DFT results

Within PET-OMAD-S (machine-learned potential), AlInTe<sub>2</sub> in I4/mcm is found to have a formation energy from the elements of -0.35 eV per atom.
C<sub>4</sub>Ta<sub>3</sub>W in Amm2 was studied in r²SCAN+SOC, where its volume per atom equals 13.6 Å3/atom.
Within GGA-PBEsol, Si5Sn in I-4m2 is found to have a G<sub>H</sub> of 50.71 GPa, an E<sub>Hill</sub> of 126.0 GPa, a single-crystal elastic constant C11 of 156.2 GPa, a single-crystal elastic constant C12 of 33.35 GPa and a single-crystal elastic constant C13 of 55.54 GPa.
Within rVV10, Pt<sub>3</sub>Se<sub>10</sub>SnZr in P3m1 is found to have a calculated band gap of 0.00 eV.
LiSe<sub>2</sub>Y in P-3m1 was studied in DFT-LDA, where its volume per atom equals 21.6 Å3/atom.
RbYSeTe in R3m was studied in GGA-PBEsol, where its volume per atom equals 32.7 Å3/atom.
H<sub>2</sub>IKS in Pmma was studied in GGA-PBEsol, where its effective mass of electrons equals 0.39 m_e.
Li<sub>4</sub>N<sub>2</sub>Zn in R-3m was studied in vdW-DF2, where its m<sub>h</sub>* (harmonic average over directions) equals 1.274 m_e.
Within GGA-PBEsol, CuNa<sub>4</sub>O<sub>2</sub>RbSe in P4/mmm (remark: without LO-TO splitting) is found to have a highest-frequency Γ mode without LO–TO splitting of 654 1/cm.
CN<sub>3</sub>V<sub>2</sub>W<sub>2</sub> in Pmm2 was studied in rVV10, where its calculated band gap equals 0.00 eV.
Within DFT-LDA, AgKO<sub>2</sub> in C2/c is found to have a volume per atom of 18.2 Å3/atom.
Within PET-OMat-S (machine-learned potential), BaZnIn2Ge in Imm2 (remark: without LO-TO splitting) is found to have a highest-frequency Γ mode without LO–TO splitting of 168 1/cm.
WSi in P4/nmm was studied in r²SCAN, where its wavenumber of the lowest-lying optical phonon at the Brillouin zone centre (negative if imaginary) equals 173.6 1/cm.
Within MS1, Al<sub>2</sub>As<sub>3</sub>In<sub>2</sub>Sb in R3m is found to have a formation energy from the elements of -0.33 eV per atom.
Within mTASK, Fe<sub>3</sub>Si<sub>2</sub>W in P4/mmm (-0.75% [100] uniaxial strain) is found to have an electronic density of states near the Fermi level (within about 0.2 eV) of 0.370 states/eV per atom.
Al<sub>3</sub>AsP<sub>2</sub> in Imm2 ((001) in-plane biaxial strain of +0.8%) was studied in DFT-LDA, where its strain energy equals 0.956 meV per atom and its average of the two in-plane principal stresses (tension taken as positive) equals 0.959 GPa.
NaRbS<sub>2</sub>Zn in C2/c was studied in GGA-PBEsol, where its formation energy from the elements equals -1.03 eV per atom.
BrClILi<sub>3</sub> in Cc was studied in HSE (remark: doubtful: it includes the strain energy of another functional's geometry), where its Li<sub>3</sub>ClI<sub>2</sub>–Li<sub>3</sub>ClBr<sub>2</sub> mixing energy (Imm2 endmembers as reference) equals 3.449 meV per atom.
Within r²SCAN, TiPdGeSi in Pmn21 (remark: without LO-TO splitting) is found to have a highest-frequency Γ mode without LO–TO splitting of 372 1/cm.
Within optB88-vdW, K2LiAs in R3m (remark: doubtful: it relaxed to a cell whose proportions differ from the given one's by over 8%) is found to have an effective mass of electrons of 0.14 m_e.
Within GGA-PBEsol, GeNbTi in I4/mmm is found to have an electronic density of states near the Fermi level (within about 0.4 eV) of 0.654 states/eV per atom.
Sb4Se4Br3Cl in Cm was studied in r²SCAN+D3(BJ), where its calculated band gap equals 1.09 eV.
As measured, Ga2O3 (β, C2/m) has a smallest direct gap of 4.9 eV (ARPES). Within HSE, Rh2O3(II)-type Ga<sub>2</sub>O<sub>3</sub> is found to have a calculated E<sub>g</sub>^dir of 4.380 eV.
TaNb2Mo5 in I4/mmm (-1.5% biaxial strain in the (001) plane, other dimensions held) was studied in rev-vdW-DF2, where its electronic density of states near the Fermi level (within about 0.2 eV) equals 0.530 states/eV per atom, its strain energy equals 13.32 meV per atom and its average of the two in-plane principal stresses (tension taken as positive) equals -8.930 GPa.
Within r²SCAN, Sc2GaAl3P6 in P31m is found to have an effective mass of electrons of 1.33 m_e.
As measured, O2Zr (tetragonal, P42/nmc) has a smallest direct gap of 5.87 eV (film, nanostructure, 5 nm layers in Al2O3 nanolaminate, Al2O3 absorption subtracted, optical transmission and reflection). Within HSE, tetragonal O<sub>2</sub>Zr (-2% [001] uniaxial strain) is found to have a calculated E<sub>g</sub>^dir of 5.644 eV.
Within mTASK, CdHg<sub>2</sub>Te<sub>5</sub>Zn<sub>2</sub> in R3m is found to have an effective mass of electrons of 0.07 m_e.
Cd<sub>5</sub>MgSr in I-4m2 was studied in GGA-PBEsol, where its incompressibility equals 49 GPa.
CsS<sub>2</sub>Sc in P6<sub>3</sub>/mmc (-4.5% [1-100] uniaxial strain) was studied in HSE, where its volume per atom equals 25.2 Å3/atom.
Within PET-OMat-S (machine-learned potential), Pb4SnS3Se2 in Imm2 is found to have a volume per atom of 27.9 Å3/atom.
Experiment gives CoFe (CuZn type, Pm-3m) a saturation moment per atom of 2.35 μB (0 K, ordered state). Within HSE12, CoFe in Amm2 (remark: doubtful: it relaxed to a cell whose proportions differ from the given one's by over 8%) is found to have a magnetic moment of 2.66 μB/atom.
Within SevenNet-l3i5 (machine-learned potential), GeO<sub>4</sub>Si in Cmmm is found to have a volume per atom of 8.8 Å3/atom.